DFT results

compound & theory & remark & thermochemical reaction threshold ΔE(0 K) [eV] \\
\hline
gas-phase negative-ion formation process SiCl + e⁻ → Cl⁻ + Si & B2GP-PLYP-D3(BJ)//ωB97X-D3(BJ) & not checked against measurements & 0.82 \\
gas-phase ion-pair formation e⁻ + SiH2(tBu) → SiH2⁻ + tBu⁺ + e⁻ & PBE0-D3(BJ)//ωB97X-D3(BJ) & not checked against measurements & 7.93 \\
gas-phase ion-pair formation e⁻ + SiCl2(OtBu) → SiCl(OtBu)⁺ + Cl⁻ + e⁻ & ωB97M-V//ωB97X-D3(BJ) & not checked against measurements & 7.78 \\
GeH3⁺ + SH⁻ channel in the electron-impact ion-pair dissociation of gas-phase GeH3(SH) & ωB97M-V//ωB97X-D3(BJ) & not checked against measurements & 8.91 \\
the gas-phase dissociative electron attachment e⁻ + CoF2(NH2) → CoF2 + NH2⁻ & B2GP-PLYP-D3(BJ)//ωB97X-D3(BJ) & not checked against measurements & 0.75 \\
gas-phase dissociative ionization e⁻ + GeMe3(OPh) → GeMe2(OPh)⁺ + CH3 + 2 e⁻ & B2GP-PLYP-D3(BJ)//ωB97X-D3(BJ) & not checked against measurements & 9.73 \\
the gas-phase dissociative electron attachment e⁻ + W(O)H → WO⁻ + H & r²SCAN-D4//ωB97X-D3(BJ) & not checked against measurements & 1.93 \\
the gas-phase dissociative ionization e⁻ + SnH2(OH) → SnH2 + OH⁺ + 2 e⁻ & B2GP-PLYP-D3(BJ)//ωB97X-D3(BJ) & not checked against measurements & 15.64 \\